Simulation summary

Compound & Space group & System & Functional & Index of refraction at λ = 1310 nm (if hν is below the direct bandgap) & Optical birefringence at λ = 1310 nm (provided ħω is below the direct bandgap) \\
\hline
WSb2O6 & Pc & gap: HSE06, wavelength: 1310, thickness: 500 & r2SCAN with independent particles and HSE06's gap, at 1310 nm & 2.32 & 0.154 \\
LiAgNb2O6 & Cc & gap: HSE06, wavelength: 1310, thickness: 500 & r2SCAN+rVV10 with independent particles and HSE06's gap, at 1310 nm & 2.33 & 0.054 \\